Within r2SCAN+rVV10, ZnMnTe2 (P-4m2) is found to have a Zn 3d electron count per atom (filled states) of 10, a barycentre of the filled part of the Zn 3d band referenced to the valence band edge E_v of -6.64 eV, a Mn 3d electron count per atom (filled states) of 5.4, a barycentre of the filled part of the Mn 3d band referenced to the valence band edge E_v of -2.73 eV, a Te 5s electron count per atom (filled states) of 1.8 and a barycentre of the filled part of the Te 5s band referenced to the valence band edge E_v of -10.77 eV.
Ba3SiSe5 (Pnma, orthorhombic) was studied in r2SCAN+rVV10, where its Ba 5p electron count per atom (filled states) equals 6.0, its barycentre of the filled part of the Ba 5p band referenced to the valence band edge E_v equals -12.55 eV, its Si 3p electron count per atom (filled states) equals 2.4, its Se 4p electron count per atom (filled states) equals 5.1 and its barycentre of the filled part of the Se 4p band referenced to the valence band edge E_v equals -1.88 eV.
Within r2SCAN+rVV10, C12H12CuN2O6S (C2/c, monoclinic) is found to have a N 2p electron count per atom (filled states) of 3.6, a barycentre of the filled part of the N 2p band referenced to the valence band edge E_v of -5.22 eV, a H 1s electron count per atom (filled states) of 0.6, a barycentre of the filled part of the H 1s band referenced to the valence band edge E_v of -6.44 eV, a Cu 3d electron count per atom (filled states) of 9.2 and a barycentre of the filled part of the Cu 3d band referenced to the valence band edge E_v of -1.87 eV.
Within r2SCAN+rVV10, Cs2RbInCl6 (Pmmn, orthorhombic) is found to have an In 5p electron count per atom (filled states) of 1.4, a Cl 3p electron count per atom (filled states) of 5.6 and a barycentre of the filled part of the Cl 3p band referenced to the valence band edge E_v of -0.90 eV.
Within r2SCAN, La8CoNiPt2 (P2/m, monoclinic) is found to have a La 5d electron count per atom (filled states) of 2.2, a band center ε_5d − E_F of occupied La states of -1.70 eV, a La 4f electron count per atom (filled states) of 0.2, a band center ε_4f − E_F of occupied La states of -1.88 eV, a Co 3d electron count per atom (filled states) of 7.9 and a band center ε_3d − E_F of occupied Co states of -1.80 eV.
Within r2SCAN, Yb2Pd3Ge5 (Ibam, orthorhombic) is found to have an Yb 5d electron count per atom (filled states) of 1.9, a band center ε_5d − E_F of occupied Yb states of -4.06 eV, an Yb 4f electron count per atom (filled states) of 13.7, a band center ε_4f − E_F of occupied Yb states of -0.34 eV, a Pd 4d electron count per atom (filled states) of 9.2 and a band center ε_4d − E_F of occupied Pd states of -3.99 eV.
Within r2SCAN, AgBi2SbO6 (R3, rhombohedral) is found to have a Sb 5s electron count per atom (filled states) of 0.7, a barycentre of the filled part of the Sb 5s band referenced to the valence band edge E_v of -8.27 eV, a Sb 5p electron count per atom (filled states) of 1.1, a barycentre of the filled part of the Sb 5p band referenced to the valence band edge E_v of -5.06 eV, an O 2p electron count per atom (filled states) of 5.0 and a barycentre of the filled part of the O 2p band referenced to the valence band edge E_v of -3.03 eV.
Within r2SCAN, Y4Au3Sn (Pmm2, orthorhombic) is found to have a Sn 5p electron count per atom (filled states) of 3.2 and a band center ε_5p − E_F of occupied Sn states of -2.25 eV.
Within r2SCAN, Y2Pd3AuGa4 (P-4m2, tetragonal) is found to have an Y 4d electron count per atom (filled states) of 1.9, a band center ε_4d − E_F of occupied Y states of -2.32 eV, a Pd 4d electron count per atom (filled states) of 9.3, a band center ε_4d − E_F of occupied Pd states of -3.52 eV, an Au 5d electron count per atom (filled states) of 9.5 and a band center ε_5d − E_F of occupied Au states of -5.24 eV.
AgBiOS (Pcca) was studied in r2SCAN, where its O 2p electron count per atom (filled states) equals 4.9, its barycentre of the filled part of the O 2p band referenced to the valence band edge E_v equals -3.64 eV, its S 3p electron count per atom (filled states) equals 4.9 and its barycentre of the filled part of the S 3p band referenced to the valence band edge E_v equals -2.11 eV.
Within r2SCAN+rVV10, SrCaCuTe3 (Cmcm, orthorhombic) is found to have a Cu 3d electron count per atom (filled states) of 9.8, a band center ε_3d − E_F of occupied Cu states of -2.27 eV, a Te 5s electron count per atom (filled states) of 1.8, a band center ε_5s − E_F of occupied Te states of -10.45 eV, a Te 5p electron count per atom (filled states) of 5.1 and a band center ε_5p − E_F of occupied Te states of -1.93 eV.
Within r2SCAN, La2PdPtZn (P21/m, monoclinic) is found to have a La 5d electron count per atom (filled states) of 2.2, a band center ε_5d − E_F of occupied La states of -2.40 eV, a La 4f electron count per atom (filled states) of 0.2, a band center ε_4f − E_F of occupied La states of -2.25 eV, a Pd 4d electron count per atom (filled states) of 9.3 and a band center ε_4d − E_F of occupied Pd states of -3.19 eV.
Within r2SCAN+U, BaSrCu2O4 (Amm2, orthorhombic) is found to have a Ba 5p electron count per atom (filled states) of 5.8, a barycentre of the filled part of the Ba 5p band referenced to the valence band edge E_v of -10.99 eV, a Cu 3d electron count per atom (filled states) of 9.3, a barycentre of the filled part of the Cu 3d band referenced to the valence band edge E_v of -3.92 eV, an O 2p electron count per atom (filled states) of 5.3 and a barycentre of the filled part of the O 2p band referenced to the valence band edge E_v of -2.46 eV.
Within r2SCAN+rVV10, SrCuVTe3 (P21/m) is found to have a Cu 3d electron count per atom (filled states) of 9.8, a band center ε_3d − E_F of occupied Cu states of -2.65 eV, a V 3d electron count per atom (filled states) of 3.8, a band center ε_3d − E_F of occupied V states of -1.30 eV, a Te 5s electron count per atom (filled states) of 1.8 and a band center ε_5s − E_F of occupied Te states of -11.19 eV.
Within r2SCAN, Sc8C3NSe3 (R-3m) is found to have a Sc 3d electron count per atom (filled states) of 1.7, a band center ε_3d − E_F of occupied Sc states of -2.79 eV, a C 2p electron count per atom (filled states) of 3.5, a band center ε_2p − E_F of occupied C states of -2.37 eV, a N 2p electron count per atom (filled states) of 4.3 and a band center ε_2p − E_F of occupied N states of -3.80 eV.
BaMnH2Cl8 (C2/m, monoclinic) was studied in r2SCAN+U+rVV10, where its Cl 3p electron count per atom (filled states) equals 5.4 and its barycentre of the filled part of the Cl 3p band referenced to the valence band edge E_v equals -2.03 eV.
Within r2SCAN, HgIr2S4 (Fd-3m, cubic) is found to have a Hg 5d electron count per atom (filled states) of 9.9, a barycentre of the filled part of the Hg 5d band referenced to the valence band edge E_v of -6.97 eV, an Ir 5d electron count per atom (filled states) of 7.6, a barycentre of the filled part of the Ir 5d band referenced to the valence band edge E_v of -2.64 eV, a S 3p electron count per atom (filled states) of 4.5 and a barycentre of the filled part of the S 3p band referenced to the valence band edge E_v of -4.10 eV.
Within r2SCAN, Zr4Bi3 (I-43d, cubic) is found to have a Zr 4d electron count per atom (filled states) of 3.2, a band center ε_4d − E_F of occupied Zr states of -1.96 eV, a Bi 6s electron count per atom (filled states) of 1.6, a band center ε_6s − E_F of occupied Bi states of -11.78 eV, a Bi 6p electron count per atom (filled states) of 3.6 and a band center ε_6p − E_F of occupied Bi states of -3.50 eV.
Within r2SCAN+rVV10, HgO2 (C2/m, monoclinic) is found to have a Hg 5d electron count per atom (filled states) of 9.8, a barycentre of the filled part of the Hg 5d band referenced to the valence band edge E_v of -6.50 eV, an O 2p electron count per atom (filled states) of 4.5 and a barycentre of the filled part of the O 2p band referenced to the valence band edge E_v of -4.32 eV.
Ba3Pd4Sn2 (C2/m, monoclinic) was studied in r2SCAN, where its Ba 5p electron count per atom (filled states) equals 6.0, its band center ε_5p − E_F of occupied Ba states equals -13.90 eV, its Pd 4d electron count per atom (filled states) equals 9.5, its band center ε_4d − E_F of occupied Pd states equals -2.77 eV, its Sn 5s electron count per atom (filled states) equals 1.6 and its band center ε_5s − E_F of occupied Sn states equals -7.40 eV.
Within r2SCAN, ScHf2Ga9 (P4/mmm, tetragonal) is found to have a Ga 4p electron count per atom (filled states) of 2.0 and a band center ε_4p − E_F of occupied Ga states of -4.32 eV.
Mg3Ga4Al7 (C2/m, monoclinic) was studied in r2SCAN, where its Ga 4s electron count per atom (filled states) equals 1.2, its band center ε_4s − E_F of occupied Ga states equals -6.76 eV, its Ga 4p electron count per atom (filled states) equals 2.7, its band center ε_4p − E_F of occupied Ga states equals -3.54 eV, its Al 3p electron count per atom (filled states) equals 2.2 and its band center ε_3p − E_F of occupied Al states equals -4.29 eV.
Within r2SCAN, La12Ir5Pt2 (C2/m) is found to have a La 5d electron count per atom (filled states) of 2.1, a band center ε_5d − E_F of occupied La states of -2.18 eV, a La 4f electron count per atom (filled states) of 0.2, a band center ε_4f − E_F of occupied La states of -2.23 eV, an Ir 5d electron count per atom (filled states) of 8.0 and a band center ε_5d − E_F of occupied Ir states of -2.66 eV.
Within r2SCAN+rVV10, CuC3N7H4 (P-1, triclinic) is found to have a Cu 3d electron count per atom (filled states) of 9.3, a barycentre of the filled part of the Cu 3d band referenced to the valence band edge E_v of -2.28 eV, a C 2p electron count per atom (filled states) of 2.7, a barycentre of the filled part of the C 2p band referenced to the valence band edge E_v of -5.70 eV, a N 2p electron count per atom (filled states) of 3.2 and a barycentre of the filled part of the N 2p band referenced to the valence band edge E_v of -5.16 eV.